[LAK on r2SCAN geometries] underdense amorphous InGaZnO4 of density 4.75 g/cm³, Ga atom (neighbours O at 1.82, 1.83 and 1.91 Å; nearest metal Zn at 2.96 Å; 1.91 Å from the defect) with the most spin in its sphere at an O vacancy (charge +1; the missing O was bonded to 1 In, 2 Ga and 1 Zn; nearest metals Ga at 1.9 Å, Ga at 2.1 Å, In at 2.3 Å, Zn at 2.5 Å and Ga at 2.9 Å) (remark: not checked against measurements; a learned potential made the glass; the isotropic part lacks core polarization; this form is never the stable one in HSE06): isotropic ⁶⁹Ga hyperfine coupling = 2432 MHz, principal ⁶⁹Ga hyperfine value (smallest in size) = 2363 MHz, principal ⁶⁹Ga hyperfine value (middle in size) = 2364 MHz, principal ⁶⁹Ga hyperfine value (largest in size) = 2568 MHz
[LAK on r2SCAN geometries] a-Ga2O3, Ga atom (neighbours O at 1.87, 1.88 and 1.90 Å; nearest metal Ga at 2.99 Å; 1.87 Å from the defect) with the most spin in its sphere at an O vacancy (charge +1; the missing O was bonded to 3 Ga; nearest metals Ga at 1.9 Å, Ga at 2.2 Å, Ga at 2.3 Å, Ga at 3.3 Å and Ga at 3.4 Å) (remark: not checked against measurements; a learned potential made the glass; the isotropic part lacks core polarization; this form is never the stable one in HSE06): isotropic ⁶⁹Ga hyperfine coupling = 3201 MHz, principal ⁶⁹Ga hyperfine value (smallest in size) = 3120 MHz, principal ⁶⁹Ga hyperfine value (middle in size) = 3122 MHz, principal ⁶⁹Ga hyperfine value (largest in size) = 3363 MHz
[r2SCAN] amorphous In-Ga oxide (In:Ga = 1:5), Ga atom (neighbours O at 1.81, 1.86, 1.86 and 1.90 Å; H at 2.18 Å; nearest metal Ga at 2.93 Å; 2.18 Å from the defect) at interstitial H (charge 0; as H on metal; nearest metals Ga at 2.2 Å, In at 2.8 Å, Ga at 2.8 Å, Ga at 3.0 Å and Ga at 3.1 Å) (remark: a learned potential made the glass; the structure isn't a minimum in HSE06; this method's Ga and In couplings were 30 to 70% too small in two measured radicals; the isotropic part lacks core polarization; this form is never the stable one in HSE06): isotropic ⁶⁹Ga hyperfine coupling = -141 MHz, principal ⁶⁹Ga hyperfine value (smallest in size) = -132 MHz, principal ⁶⁹Ga hyperfine value (middle in size) = -144 MHz, principal ⁶⁹Ga hyperfine value (largest in size) = -149 MHz
[r2SCAN] amorphous In-Ga-Zn oxide (In:Ga:Zn = 1:4:1), Ga atom (neighbours O at 1.79, 1.83 and 1.89 Å; H at 1.65 Å; nearest metal Ga at 3.17 Å; 1.65 Å from the defect) at an O vacancy holding one H (charge 0; as H on metal; the missing O was bonded to 2 Ga and 1 Zn; nearest metals Ga at 1.7 Å, Ga at 2.0 Å, Zn at 2.2 Å, Ga at 3.3 Å and Ga at 3.3 Å) (remark: not checked against measurements; a learned potential made the glass; it may ionize in a larger cell; this method's Ga and In couplings were 30 to 70% too small in two measured radicals; the isotropic part lacks core polarization; this form is never the stable one in HSE06): isotropic ⁶⁹Ga hyperfine coupling = 693 MHz, principal ⁶⁹Ga hyperfine value (smallest in size) = 656 MHz, principal ⁶⁹Ga hyperfine value (middle in size) = 659 MHz, principal ⁶⁹Ga hyperfine value (largest in size) = 763 MHz